Within hybrid DFT (HSE06), Sn on Ge's site next to interstitial H in diamond-cubic Ge (space group Fd-3m) (at the measured lattice, charge 0, spin 1/2, about C3v symmetry, nucleus: Ge with 4 Ge at 2.45 Å, 4.11 Å from the atom with the most spin, mean of 3 alike) (remark: this charge is never the stable one; sensitive to the k-mesh; rough, as it's sensitive to the k-mesh; the isotropic part lacks core polarization) is found to have a ⁷³Ge A-tensor principal component with the smallest absolute value of -7.30 MHz, a ⁷³Ge hyperfine principal value A2 (ordered by magnitude) of -7.58 MHz and a largest-magnitude principal value of the ⁷³Ge hyperfine tensor of -10.9 MHz.